## monoclinic La5Sn2O12 [C2/m], neutral oxygen vacancy (site 1 of 4), 38-atom cell, from the pure elements
LDA results
remark: doubtful: it includes the strain energy of another functional's geometry
defect formation enthalpy ΔHf: 0.86 eV

## monoclinic PdNb2Se6 [C2/m], neutral selenium vacancy (site 2 of 3), 27-atom cell, from the pure elements
HSE06 results
remark: doubtful: it includes the strain energy of another functional's geometry
defect formation enthalpy ΔHf: 2.20 eV

## Y3IrRhPtZn3 [P3], neutral Rh interstitial, 27-atom cell, from the pure elements
LDA results
remark: doubtful: it includes the strain energy of another functional's geometry
defect formation enthalpy ΔHf: 0.82 eV

## monoclinic TaOCl2Br [C2/m], neutral oxygen vacancy, 30-atom cell, from the pure elements
vdW-DF2 results
remark: doubtful: it includes the strain energy of another functional's geometry
defect formation enthalpy ΔHf: 6.69 eV